Computed values

r2SCAN meta-GGA gives YBeScO4 in Pnma, #62 a net magnetic moment μ of 0.00 Bohr magnetons per atom.

r2SCAN meta-GGA predicts that CuMnInTe3 in Cm, #8 has a net magnetic moment μ of 0.00 Bohr magnetons per atom.

r2SCAN+D4 predicts that Sb2Te3 in C2/c has a net magnetic moment μ of 0.00 Bohr magnetons per atom.

r2SCAN meta-GGA predicts that KFeO2 in I-42d has a net magnetic moment μ of 0.00 Bohr magnetons per atom.

rev-vdW-DF2 predicts that NH4Cl3 in R3m, #160 has a net magnetic moment μ of 0.00 Bohr magnetons per atom.

r2SCAN meta-GGA gives CsBi2O5F in I4_1md, #109 a net magnetic moment μ of 0.00 Bohr magnetons per atom.

r2SCAN+D4 gives BiGeTe3 in R-3, #148 a net magnetic moment μ of 0.00 Bohr magnetons per atom.

r2SCAN+rVV10 gives IrSBr in R-3, #148 a net magnetic moment μ of 0.00 Bohr magnetons per atom.

r2SCAN+rVV10 predicts that As2Te3 (diarsenic tritelluride) in Cm, #8 has a net magnetic moment μ of 0.00 Bohr magnetons per atom.

r2SCAN meta-GGA gives Lu5Hf2Bi5 in P4/mmm, #123 a net magnetic moment μ of 0.00 Bohr magnetons per atom.

DFT (PBE) predicts that Gd3Mg2Au5 in R-3m, #166 has a net magnetic moment μ of 0.00 Bohr magnetons per atom.

DFT (PBE) predicts that Zr2V3Mn in R-3m, #166 has a net magnetic moment μ of 0.00 Bohr magnetons per atom.

r2SCAN+rVV10 predicts that TaNb4MoPt2 in P-4m2, #115 has a net magnetic moment μ of 0.00 Bohr magnetons per atom.

r2SCAN meta-GGA predicts that KC8Br in Pmmm has a net magnetic moment μ of 0.00 Bohr magnetons per atom.

DFT (PBE) predicts that K3Co2O3(PO4) in P1, #1 has a net magnetic moment μ of 0.00 Bohr magnetons per atom.

r2SCAN+rVV10 predicts that AuInO2 in R-3m, #166 has a net magnetic moment μ of 0.00 Bohr magnetons per atom.

r2SCAN meta-GGA gives Mn2ZnAl2Si2 in I4/mmm, #139 a net magnetic moment μ of 0.00 Bohr magnetons per atom.

r2SCAN+U predicts that CsCuCrF6 in Imma has a net magnetic moment μ of 0.00 Bohr magnetons per atom.

r2SCAN+rVV10 gives Cs2Cd7Te8 in P1, #1 a net magnetic moment μ of 0.00 Bohr magnetons per atom.

r2SCAN+U+rVV10 predicts that Cs7Fe2Cl11 in C2/m has a net magnetic moment μ of 0.00 Bohr magnetons per atom.

r2SCAN meta-GGA gives BiPd2O4 in P-1, #2 a net magnetic moment μ of 0.00 Bohr magnetons per atom.

DFT (PBE) gives Mn2RhPt2 in I4mm, #107 a net magnetic moment μ of 0.00 Bohr magnetons per atom.

r2SCAN+U gives double perovskite Pr2CoRuO6 (remark: 4f moments left out) a net magnetic moment μ of 0.00 Bohr magnetons per atom.

DFT (PBE) predicts that Ta2B (ditantalum boride) in Cmcm, #63 has a net magnetic moment μ of 0.00 Bohr magnetons per atom.

r2SCAN meta-GGA predicts that MgIrSn4 in I4/mcm, #140 has a net magnetic moment μ of 0.00 Bohr magnetons per atom.

r2SCAN+rVV10 gives AgMgRhBr6 in Fdd2, #43 a net magnetic moment μ of 0.00 Bohr magnetons per atom.

r2SCAN meta-GGA predicts that BaCo(CO3)2 in R-3, #148 has a net magnetic moment μ of 0.00 Bohr magnetons per atom.

DFT (PBEsol) predicts that Tl4Au5Te4 in P-1, #2 has a net magnetic moment μ of 0.00 Bohr magnetons per atom.

r2SCAN meta-GGA predicts that Lu4ZrTl3 in I4/mcm, #140 has a net magnetic moment μ of 0.00 Bohr magnetons per atom.

r2SCAN meta-GGA predicts that YAg2 in P6/mmm, #191 has a net magnetic moment μ of 0.00 Bohr magnetons per atom.

r2SCAN meta-GGA predicts that SrOs2O6 in C2/m, #12 has a net magnetic moment μ of 0.00 Bohr magnetons per atom.

DFT (PBE) gives NbBeSi in P4/nmm a net magnetic moment μ of 0.00 Bohr magnetons per atom.